First-principles data

At the LDA on r2SCAN+rVV10 geometries level, a polar o-phase (Pca21) Hf$_{0.5}$Zr$_{0.5}$O$_2$ (100) film with 6 layers of metal ions and vacuum on both sides (P along c, Hf/Zr alternating planes, 1×2, bare, 2×In_Hf and 1×V_O per 51 Å² cell, dopants in cation layer 2 from the undoped film's lower-vacuum-level face) (remark: not checked against measurements) shows an energy of solution per In ion, bixbyite In$_2$O$_3$ taken up, monoclinic HfO$_2$ given off of 0.577 eV per In and a vacuum-level offset relative to its undoped value (high-E$_{vac}$ face minus low-E$_{vac}$ face, labelled prior to doping) of -0.16 eV.